tetragonal BiSc2O4Cl (P4/mmm) by GGA-PBEsol → C13 64.97 GPa, C33 173.2 GPa, C44 6.58 GPa
hexagonal Fe4MnTa (P63mc), Hf dopant on a Ta site, Hf doping level: 16.7% by revPBE → DOS within ~0.4 eV of E_F 0.987 states/eV per atom, DOS spin polarization near E_F 3.50 %, total magnetization of the cell 56.86 Bohr magnetons, maximum local spin moment 3.214 Bohr magnetons
monoclinic hafnium trisulfide (P21/m), two-dimensional crystal, thickness 1 layer by PBE0@PBE → computed band gap 2.75 eV; vs measured: bulk HfS3 (ZrSe3 type, P21/m): optical gap 2.8 eV (optical absorption)
LaTaO4 (Cmc21), (010) surface, 15.0 Å film by GGA-PBE → electron affinity χ 2.80 eV
trigonal SnTiS2Te2 (P3m1), As dopant on a S site (next to 3 Sn), site fraction 1/8 by r2SCAN+D3(BJ) → substitution energy 0.99 eV
romarchite (tin monoxide), two-dimensional crystal, 3-layer slab by r2SCAN+rVV10 → computed lowest direct band-gap energy E_dir 2.193 eV; vs measured: bulk SnO (P4/nmm): smallest direct gap 2.27 eV
tetragonal iridium oxide (P42/mnm) by MACE-MPA-0 (machine-learned potential) → ΔE_f -0.94 eV per atom; vs measured: formation enthalpy -249.4 kJ/mol (tetragonal, 298 K)
tetragonal AuZr2 (100) surface (I4/mmm), 5.0 Å slab by rev-vdW-DF2 → work function φ 3.88 eV
orthorhombic Pt3SiGe (Cmcm) by PET-OMat-S (machine-learned potential) → ΔE_f -0.56 eV per atom
hexagonal Mo3RbTe3 (P63/m), Cs dopant on a Rb site, site fraction 1/4 by TPSS (remark: doubtful: it includes the strain energy of another functional's geometry) → substitution energy -0.09 eV
trigonal W2NbCN2 (P3m1), Ti dopant on a Nb site, site fraction 1/4 by GGA-PBE → cell length a 2.920 Å, c 8.588 Å, mean dopant–neighbour distance over the 6 closest atoms 2.258 Å, volume change per atom -0.763 %
Al2AsSb (R3m), (11-20) surface, 14.6 Å film by HSE06 hybrid DFT → electron affinity χ 4.26 eV